LAK on r2SCAN geometries run on low-density amorphous InGaZnO4 (5.53 g/cm³), hydroxyl's O at interstitial H (charge +1) (remark: such values missed their lab check; a learned potential made the glass; some sites aren't minima in HSE06; some sites include a lasting rearrangement of the glass) finished: mean abs(C_Q) of ¹⁷O bonded to 2 In and 1 Zn (5 sites) = 5.51 MHz, size of the quadrupole coupling C_Q of ¹⁷O (mean over the 3 sites where it's bonded to 3 In) = 5.76 MHz, mean abs(C_Q) of ¹⁷O bonded to 1 In and 1 Ga (4 sites) = 6.51 MHz, size of the quadrupole coupling C_Q of ¹⁷O (mean over the 3 sites where it's bonded to 1 In, 1 Ga and 1 Zn) = 5.61 MHz